* Cu2HgSnTe4 (Pnma): r²SCAN+rVV10 mean atomic volume 29.8 Å³ per atom
* SnONH (R3m): r²SCAN+rVV10 mean atomic volume 11.3 Å³ per atom